Simulation summary

formula  system  theory  remark  result
Σ19 (532)[$\bar{1}$11] symmetric tilt grain boundary in fcc Rh  -  DFT-PBEsol  not checked against measurements  work of separation 4.25 J/m²
the gas-phase protolysis MoO2Br2 + H2O2 → MoO2(OOH)Br + HBr  -  transition-state theory with Eckart tunneling on r2SCAN-D4//ωB97X-D3(BJ)  the same calculation in ωB97M-V missed its lab check on rates  log10 of the rate constant in cm³ molecule⁻¹ s⁻¹ (100 °C, high-pressure limit) -18.2; log10 of the rate constant in cm³ molecule⁻¹ s⁻¹ (200 °C, high-pressure limit) -17.5; log10 of the rate constant in cm³ molecule⁻¹ s⁻¹ (300 °C, high-pressure limit) -17.0; log10 of the rate constant in cm³ molecule⁻¹ s⁻¹ (400 °C, high-pressure limit) -16.6
amorphous 2:2:1 indium-gallium-zinc oxide  In atom (neighbours O at 2.07, 2.10, 2.13 and 2.13 Å; H at 2.27 Å; nearest metal In at 3.22 Å; 2.27 Å from the defect) at interstitial H (charge 0; as H on metal; nearest metals In at 2.3 Å, Ga at 2.3 Å, In at 2.4 Å, Ga at 2.4 Å and Ga at 2.9 Å)  DFT-r2SCAN  a learned potential made the glass; this form is never the stable one in HSE06  net s spin on the atom (in its PAW sphere) -0.007 electrons; net p spin on the atom (in its PAW sphere) -0.002 electrons; net d spin on the atom (in its PAW sphere) 0.007 electrons
*Ni(NO) → *Ni + *NO on NiSi(111), Ni/Si-terminated  -  RPBE//rev-vdW-DF2  this method puts whole depositions too far uphill  reaction energy (each species adsorbed separately) -0.19 eV